First-principles data

At the r2SCAN meta-GGA level, amorphous Si73Al22Zn5 oxide (remark: a learned potential made the glass) shows a static dielectric constant ε_0 of 4.54.
At the r2SCAN meta-GGA level, a-B2O3-SiO2 (37.9 mol% B2O3, balance SiO2) (remark: a learned potential made the glass) shows a static dielectric constant ε_0 of 3.58.